Simulation summary

## KBrO4 (potassium perbromate) [I41/a], (121) surface plane
r2SCAN results
workfunction: 5.47 eV

## Ag3Sb [Pmmn], (100) surface plane
r2SCAN results
workfunction: 4.35 eV

## K2SnBi [Pbcm], (010) surface plane
r2SCAN results
workfunction: 1.58 eV

## C40 HfSn2, (10-11) surface plane
r2SCAN results
workfunction: 4.31 eV

## TaGe [Pnma], (110) surface plane
r2SCAN results
workfunction: 4.58 eV

## CaLaZn10 [P6/mmm], (11-22) surface
r2SCAN results
workfunction: 3.80 eV

## Zr2CuGe4 [Cmcm], (151) surface plane
r²SCAN+rVV10 results
workfunction: 4.36 eV

## HfTiZnN [P63mc], (10-10) surface plane
r2SCAN results
workfunction: 3.59 eV

## Zn [Fm-3m], (331) surface
r2SCAN results
workfunction: 4.28 eV
lab value: Zn (P63/mmc): work function 4.3 eV (value at 0 K)

## Rh2ZrSi [Pnma], (101) surface
r2SCAN results
workfunction: 3.60 eV

## AuCu3-type YIn3 [Pm-3m], (221) surface
r2SCAN results
workfunction: 3.88 eV

## Sc3Pd4Ge4 [Immm], (121) surface plane
r²SCAN+rVV10 results
workfunction: 4.37 eV

## Fe4CoAl [P4/mmm], (110) surface plane
r2SCAN results
workfunction: 4.81 eV

## LiPd6In8 [R-3], (2-1-13) surface plane
r2SCAN results
workfunction: 4.14 eV

## FeNbTe3 [P21/m], (100) surface plane
r²SCAN+rVV10 results
workfunction: 4.80 eV

## Ti3NbC [C2/m], (010) surface plane
r2SCAN results
workfunction: 4.05 eV

## Y3U2Ru4 [I4/mmm], (109) surface
r2SCAN results
workfunction: 3.50 eV

## BaMg4Si3 [P4/mmm], (102) surface plane
r2SCAN results
workfunction: 3.47 eV

## orthorhombic perovskite SrNbO3, (001) surface plane
r2SCAN results
workfunction: 2.74 eV

## MgPd2 [Pnma], (210) surface plane
r2SCAN results
workfunction: 4.41 eV

## Ti5CuBi3 [P63/mcm], (21-30) surface
r2SCAN results
workfunction: 4.05 eV

## Sc3InN2 [P63/mmc], (10-12) surface
r2SCAN results
workfunction: 3.16 eV

## delta-AuSn [P63/mmc], (11-24) surface plane
r2SCAN results
workfunction: 4.67 eV

## TiWB [Cmcm], (111) surface plane
r2SCAN results
workfunction: 4.65 eV